DFT results

Compound, Space group, System, Functional, γ_surf [J m-2]
Ga2Ag7Au2, C2/m, "(010) facet, thickness t = 8.0 Å", DFT-r2SCAN, 1.11